DFT results

Compound  Symmetry  Case  Theory  Remark  Result
gallium mononitride  -  Al-on-Ga substitution paired with interstitial Ga (Al_Ga–Gaᵢ)  DFT-HSE06  the host may rearrange around Al_Ga–Ga_i(+1)  magnetic moment (q = +1) 0 μB
Ba₅Ru₂O₁₀(101̄0) surface  P6₃/mmc, #194  outermost layer half a plane of Ba₄O₂, subsurface 2 O, from the bulk band edges  DFT-HSE06  -  ionisation energy 3.95 eV